DFT results

cubic antiperovskite Ba3NSn was studied in vdW-DF2, where its ΔEf equals -0.65 eV per atom.